First-principles data

formula  case  method  remark  initial-state contribution to the Ga 1s binding energy shift from the average over Ga atoms in the defect-free film [eV]  Ga 1s binding energy shift in the initial-state approximation, relative to the same atom without the defect [eV]
glassy Ga2O3  Ga atom (bonded to 5 O; 3.82 Å from the defect) at interstitial H (charge -1; as a hydroxyl; nearest metals Ga at 2.4 Å, Ga at 2.4 Å, Ga at 2.9 Å, Ga at 3.3 Å and Ga at 3.4 Å)  r2SCAN  not checked against measurements; a learned potential made the glass; metals trap two of the electrons; includes a lasting rearrangement of the glass; without the cell's charged background, about 0.2 eV higher per unit of positive charge; with the core hole its sign may differ  0.06  -0.15
amorphous gallium zinc oxide with an atomic Ga:Zn ratio of 5:1  Ga atom (bonded to 4 O; 2.88 Å from the defect) at an O vacancy holding one H (charge +1; as H on metal; the missing O was bonded to 2 Ga and 1 Zn; nearest metals Ga at 2.0 Å, Ga at 2.0 Å, Zn at 2.6 Å, Ga at 3.1 Å and Ga at 3.3 Å)  r2SCAN  not checked against measurements; a learned potential made the glass; without the cell's charged background, about 0.2 eV higher per unit of positive charge; with the core hole its sign may differ  0.17  0.10
amorphous gallium zinc oxide with an atomic Ga:Zn ratio of 2:1  Ga atom (neighbours O at 1.81, 1.83, 1.89 and 1.92 Å; nearest metal Ga at 2.72 Å; 3.09 Å from the defect) at interstitial H (charge +1; as a hydroxyl; nearest metals Zn at 2.3 Å, Ga at 2.4 Å, Zn at 2.8 Å, Ga at 3.0 Å and Ga at 3.1 Å)  r2SCAN  not checked against measurements; a learned potential made the glass; without the cell's charged background, about 0.2 eV higher per unit of positive charge; with the core hole its sign may differ  0.73  0.52
amorphous indium gallium oxide with an atomic In:Ga ratio of 1:2  Ga atom (bonded to 5 O; 2.46 Å from the defect) at interstitial H (charge -1; as H on metal; nearest metals Ga at 1.7 Å, In at 2.1 Å, Ga at 2.5 Å, Ga at 3.1 Å and Ga at 3.4 Å)  r2SCAN  not checked against measurements; a learned potential made the glass; usually not the lowest form at this charge; without the cell's charged background, about 0.2 eV higher per unit of positive charge; with the core hole its sign may differ  -0.36  -0.01
amorphous In-Ga oxide (In:Ga = 1:5)  Ga atom (bonded to 3 O and 1 H; to 4 O without the defect; 1.75 Å from the defect) at an O vacancy holding one H (charge +1; as H on metal; the missing O was bonded to 3 Ga; nearest metals Ga at 1.9 Å, Ga at 2.2 Å, Ga at 2.5 Å, Ga at 3.4 Å and Ga at 3.4 Å)  r2SCAN  not checked against measurements; a learned potential made the glass; includes a lasting rearrangement of the glass; without the cell's charged background, about 0.2 eV higher per unit of positive charge; with the core hole its sign may differ  0.72  0.65